Task: estimate the r2SCAN result for low cristobalite (SiO2).
Answer: slope of the VB edge energy vs. temperature at T = 300 K in a fixed cell 0.42 meV/K, zero-point shift ΔE_VBM without lattice expansion 393 meV and electron–phonon renormalisation of the valence band maximum at 300 K with fixed lattice parameters 471 meV

Task: estimate the r2SCAN result for LiSr3NbO6 (space group R-3c).
Answer: slope of the VB edge energy vs. temperature at T = 300 K in a fixed cell 0.38 meV/K, zero-point shift ΔE_VBM without lattice expansion 327 meV and electron–phonon renormalisation of the valence band maximum at 300 K with fixed lattice parameters 380 meV

Q: What does r2SCAN give for ordered InAs0.75P0.25 (space group P-43m)?
A: The slope of the VB edge energy vs. temperature at T = 300 K in a fixed cell is 0.12 meV/K, the zero-point shift ΔE_VBM without lattice expansion is 17 meV and the electron–phonon renormalisation of the valence band maximum at 300 K with fixed lattice parameters is 45 meV.

Task: estimate the r2SCAN result for Cu2MgSiSe4 (space group Pmn21).
Answer: temperature derivative of the conduction band minimum energy at 300 K without thermal expansion -0.21 meV/K, CBM ZPR (fixed lattice) -36 meV and conduction band edge shift at 300 K (fixed lattice) -80 meV

Task: estimate the r2SCAN result for sodalite-type Ca4Al6O13.
Answer: temperature derivative of the conduction band minimum energy at 300 K without thermal expansion -0.31 meV/K, CBM ZPR (fixed lattice) -185 meV and conduction band edge shift at 300 K (fixed lattice) -236 meV

Task: estimate the r2SCAN result for Sr2MgGe2O7 melilite.
Answer: slope of the VB edge energy vs. temperature at T = 300 K in a fixed cell 0.82 meV/K, zero-point shift ΔE_VBM without lattice expansion 517 meV and electron–phonon renormalisation of the valence band maximum at 300 K with fixed lattice parameters 681 meV

Q: What does r2SCAN give for 2H-MoS2 (space group P6_3/mmc)?
A: The slope of the VB edge energy vs. temperature at T = 300 K in a fixed cell is 0.00 meV/K, the zero-point shift ΔE_VBM without lattice expansion is 2 meV and the electron–phonon renormalisation of the valence band maximum at 300 K with fixed lattice parameters is 2 meV.

Q: What does r2SCAN give for CaSiO3-walstromite?
A: The slope of the VB edge energy vs. temperature at T = 300 K in a fixed cell is 0.75 meV/K, the zero-point shift ΔE_VBM without lattice expansion is 508 meV and the electron–phonon renormalisation of the valence band maximum at 300 K with fixed lattice parameters is 637 meV.

Q: What does r2SCAN give for Cu2InBS4 (space group I-4)?
A: The temperature derivative of the conduction band minimum energy at 300 K without thermal expansion is -0.22 meV/K, the CBM ZPR (fixed lattice) is -49 meV and the conduction band edge shift at 300 K (fixed lattice) is -91 meV.

Q: What does r2SCAN give for monoclinic Cu2SiS3 (space group Cc)?
A: The slope of the VB edge energy vs. temperature at T = 300 K in a fixed cell is -0.02 meV/K, the zero-point shift ΔE_VBM without lattice expansion is 24 meV and the electron–phonon renormalisation of the valence band maximum at 300 K with fixed lattice parameters is 14 meV.

Q: What does r2SCAN give for wolframite-type GaTaO4?
A: The slope of the VB edge energy vs. temperature at T = 300 K in a fixed cell is 0.49 meV/K, the zero-point shift ΔE_VBM without lattice expansion is 313 meV and the electron–phonon renormalisation of the valence band maximum at 300 K with fixed lattice parameters is 393 meV.

Task: estimate the r2SCAN result for chalcopyrite In0.5Al0.5As.
Answer: slope of the VB edge energy vs. temperature at T = 300 K in a fixed cell 0.18 meV/K, zero-point shift ΔE_VBM without lattice expansion 28 meV and electron–phonon renormalisation of the valence band maximum at 300 K with fixed lattice parameters 68 meV

Q: What does r2SCAN give for chalcopyrite MgSiAs2?
A: The temperature derivative of the conduction band minimum energy at 300 K without thermal expansion is -0.14 meV/K, the CBM ZPR (fixed lattice) is -32 meV and the conduction band edge shift at 300 K (fixed lattice) is -59 meV.

Q: What does r2SCAN give for BaTe2 (space group I4/mcm)?
A: The temperature derivative of the conduction band minimum energy at 300 K without thermal expansion is -0.36 meV/K, the CBM ZPR (fixed lattice) is -45 meV and the conduction band edge shift at 300 K (fixed lattice) is -124 meV.

Task: estimate the r2SCAN result for Ba3Te2Se (space group P-3m1).
Answer: slope of the VB edge energy vs. temperature at T = 300 K in a fixed cell 0.30 meV/K, zero-point shift ΔE_VBM without lattice expansion 49 meV and electron–phonon renormalisation of the valence band maximum at 300 K with fixed lattice parameters 118 meV

Q: What does r2SCAN give for Sr6YAl(BO3)6 (space group R-3)?
A: The temperature derivative of the conduction band minimum energy at 300 K without thermal expansion is -0.55 meV/K, the CBM ZPR (fixed lattice) is -275 meV and the conduction band edge shift at 300 K (fixed lattice) is -369 meV.

Task: estimate the r2SCAN result for zinc-blende MgSe (space group F-43m).
Answer: temperature derivative of the conduction band minimum energy at 300 K without thermal expansion -0.37 meV/K, CBM ZPR (fixed lattice) -57 meV and conduction band edge shift at 300 K (fixed lattice) -138 meV

Task: estimate the r2SCAN result for trirutile-type MgTa2O6.
Answer: slope of the VB edge energy vs. temperature at T = 300 K in a fixed cell 0.25 meV/K, zero-point shift ΔE_VBM without lattice expansion 260 meV and electron–phonon renormalisation of the valence band maximum at 300 K with fixed lattice parameters 300 meV

Q: What does r2SCAN give for SrTaSbO6 (space group P-31c)?
A: The slope of the VB edge energy vs. temperature at T = 300 K in a fixed cell is 0.61 meV/K, the zero-point shift ΔE_VBM without lattice expansion is 357 meV and the electron–phonon renormalisation of the valence band maximum at 300 K with fixed lattice parameters is 471 meV.

Task: estimate the r2SCAN result for Cu3NbSe2S2 (space group Cmm2).
Answer: temperature derivative of the conduction band minimum energy at 300 K without thermal expansion -0.16 meV/K, CBM ZPR (fixed lattice) -25 meV and conduction band edge shift at 300 K (fixed lattice) -59 meV

Q: What does r2SCAN give for chalcopyrite ZnSnP2?
A: The temperature derivative of the conduction band minimum energy at 300 K without thermal expansion is -0.19 meV/K, the CBM ZPR (fixed lattice) is -29 meV and the conduction band edge shift at 300 K (fixed lattice) is -70 meV.

Q: What does r2SCAN give for Ba2(BO3)I (space group P-3m1)?
A: The temperature derivative of the conduction band minimum energy at 300 K without thermal expansion is -0.47 meV/K, the CBM ZPR (fixed lattice) is -124 meV and the conduction band edge shift at 300 K (fixed lattice) is -226 meV.

Task: estimate the r2SCAN result for Ba2ZrTiO6 (space group Fm-3m).
Answer: slope of the VB edge energy vs. temperature at T = 300 K in a fixed cell 0.21 meV/K, zero-point shift ΔE_VBM without lattice expansion 245 meV and electron–phonon renormalisation of the valence band maximum at 300 K with fixed lattice parameters 272 meV

Q: What does r2SCAN give for hexagonal InGaO3 (space group P63/mmc)?
A: The temperature derivative of the conduction band minimum energy at 300 K without thermal expansion is -0.19 meV/K, the CBM ZPR (fixed lattice) is -111 meV and the conduction band edge shift at 300 K (fixed lattice) is -140 meV.

Q: What does r2SCAN give for ordered ZnSe0.5S0.5 (space group R3m)?
A: The temperature derivative of the conduction band minimum energy at 300 K without thermal expansion is -0.22 meV/K, the CBM ZPR (fixed lattice) is -37 meV and the conduction band edge shift at 300 K (fixed lattice) is -85 meV.

Q: What does r2SCAN give for CuGa3As2Te2 (space group P-4m2)?
A: The slope of the VB edge energy vs. temperature at T = 300 K in a fixed cell is 0.01 meV/K, the zero-point shift ΔE_VBM without lattice expansion is 6 meV and the electron–phonon renormalisation of the valence band maximum at 300 K with fixed lattice parameters is 8 meV.

Task: estimate the r2SCAN result for ZrSiO4 (space group I41/amd).
Answer: slope of the VB edge energy vs. temperature at T = 300 K in a fixed cell 0.29 meV/K, zero-point shift ΔE_VBM without lattice expansion 295 meV and electron–phonon renormalisation of the valence band maximum at 300 K with fixed lattice parameters 336 meV

Task: estimate the r2SCAN result for ordered Mg0.25Cd0.25Zn0.5Te (space group I-42m).
Answer: temperature derivative of the conduction band minimum energy at 300 K without thermal expansion -0.19 meV/K, CBM ZPR (fixed lattice) -21 meV and conduction band edge shift at 300 K (fixed lattice) -68 meV

Task: estimate the r2SCAN result for Ag2HgGeTeS3 (space group Cm).
Answer: temperature derivative of the conduction band minimum energy at 300 K without thermal expansion 0.01 meV/K, CBM ZPR (fixed lattice) -22 meV and conduction band edge shift at 300 K (fixed lattice) -11 meV

Q: What does r2SCAN give for Mg6GeO8 (space group Fm-3m)?
A: The slope of the VB edge energy vs. temperature at T = 300 K in a fixed cell is 0.34 meV/K, the zero-point shift ΔE_VBM without lattice expansion is 411 meV and the electron–phonon renormalisation of the valence band maximum at 300 K with fixed lattice parameters is 454 meV.

Task: estimate the r2SCAN result for monoclinic Y2O3 (space group C2/m).
Answer: temperature derivative of the conduction band minimum energy at 300 K without thermal expansion -0.33 meV/K, CBM ZPR (fixed lattice) -248 meV and conduction band edge shift at 300 K (fixed lattice) -295 meV

Q: What does r2SCAN give for melilite-type Pr2Be2GeO7?
A: The temperature derivative of the conduction band minimum energy at 300 K without thermal expansion is -0.37 meV/K, the CBM ZPR (fixed lattice) is -234 meV and the conduction band edge shift at 300 K (fixed lattice) is -290 meV.